Calculated properties

At the DFT-PBEsol level, a neutral Na vacancy (site 4 of 4) in Na4FeO3 in Cc (32-atom cell) shows a mean outward relaxation of the nearest neighbours around the defect of 0.400 angstrom and a largest displacement magnitude among host-lattice atoms of 0.749 angstrom.

According to DFT (r2SCAN), neutral antisite Sb on the Al sublattice (next to 4 P) in ordered In0.6Al0.4P0.6Sb0.4 in Cm, No. 8 (30-atom host supercell) has a mean outward relaxation of the nearest neighbours around the defect of 0.224 angstrom and a largest displacement magnitude among host-lattice atoms of 0.333 angstrom.

At the DFT-PBEsol level, neutral antisite Al on the As sublattice in ordered Ga0.25Al0.75P0.5As0.5 in P-4m2, No. 115 (32-atom host supercell) shows a mean outward relaxation of the nearest neighbours around the defect of 0.111 angstrom and a largest displacement magnitude among host-lattice atoms of 0.132 angstrom.

At the DFT (r2SCAN) level, a neutral missing Mg atom (next to 2 Bi, 4 Mg and 6 Sn) in Mg6Sn5Bi in C2/m, No. 12 (24-atom host supercell) shows a mean outward relaxation of the nearest neighbours around the defect of -0.040 angstrom and a largest displacement magnitude among host-lattice atoms of 0.103 angstrom.

According to DFT (r2SCAN), neutral antisite Cu on the Ti sublattice (next to 5 Al, 7 Cu and 4 Ti) in TiCuAl in Amm2, No. 38 (36-atom host supercell) has a mean outward relaxation of the nearest neighbours around the defect of -0.007 angstrom and a largest displacement magnitude among host-lattice atoms of 0.061 angstrom.

According to r2SCAN+D3(BJ), a neutral missing Sb atom (site 1 of 3) in SbS in P-3m1, No. 164 (36-atom host supercell) has a mean outward relaxation of the nearest neighbours around the defect of 0.069 angstrom and a largest displacement magnitude among host-lattice atoms of 0.475 angstrom.

According to hybrid DFT (HSE06), neutral antisite P on the As sublattice (site 4 of 4) in In3Al3P2As4 in P3m1, No. 156 (48-atom host supercell) has a mean outward relaxation of the nearest neighbours around the defect of -0.056 angstrom and a largest displacement magnitude among host-lattice atoms of 0.070 angstrom.

According to DFT (r2SCAN), a neutral missing Mg atom (site 1 of 3) in CaMg6VO8 in P4/mmm, No. 123 (32-atom host supercell) has a mean outward relaxation of the nearest neighbours around the defect of 0.117 angstrom and a largest displacement magnitude among host-lattice atoms of 0.156 angstrom.

According to DFT (r2SCAN), a neutral Sn-on-Pt antisite in Pt2Pd8Sn in P-1 (33-atom cell) has a mean outward relaxation of the nearest neighbours around the defect of 0.009 angstrom and a largest displacement magnitude among host-lattice atoms of 0.036 angstrom.

At the DFT (r2SCAN) level, a neutral missing Mn atom in BaLa2Mn2O7 in I4/mmm, No. 139 (24-atom host supercell) shows a mean outward relaxation of the nearest neighbours around the defect of 0.177 angstrom and a largest displacement magnitude among host-lattice atoms of 0.325 angstrom.

According to DFT (r2SCAN), a neutral missing Sr atom in BaSrPBr in R3m, No. 160 (28-atom host supercell) has a mean outward relaxation of the nearest neighbours around the defect of 0.175 angstrom and a largest displacement magnitude among host-lattice atoms of 0.216 angstrom.

At the DFT (r2SCAN) level, a neutral F vacancy in Cs3H2F in P-3m1 (24-atom cell) shows a mean outward relaxation of the nearest neighbours around the defect of 0.157 angstrom and a largest displacement magnitude among host-lattice atoms of 0.157 angstrom.

According to DFT (r2SCAN), a neutral missing Sr atom in SrZn3Ga2 in P6/mmm, No. 191 (36-atom host supercell) has a mean outward relaxation of the nearest neighbours around the defect of -0.011 angstrom and a largest displacement magnitude among host-lattice atoms of 0.416 angstrom.

At the DFT (r2SCAN) level, neutral antisite Pd on the La sublattice in La2Ir3PdAl4 in P-4m2, No. 115 (40-atom host supercell) shows a mean outward relaxation of the nearest neighbours around the defect of -0.060 angstrom and a largest displacement magnitude among host-lattice atoms of 0.157 angstrom.

At the DFT (r2SCAN) level, a neutral Ga vacancy (site 3 of 3) in InGa6P7 in Imm2 (28-atom cell) shows a mean outward relaxation of the nearest neighbours around the defect of -0.060 angstrom and a largest displacement magnitude among host-lattice atoms of 0.286 angstrom.

At the DFT (r2SCAN) level, neutral antisite Ni on the Sb sublattice in Ni9SiSb2 in P4/mmm, No. 123 (48-atom host supercell) shows a mean outward relaxation of the nearest neighbours around the defect of -0.062 angstrom and a largest displacement magnitude among host-lattice atoms of 0.074 angstrom.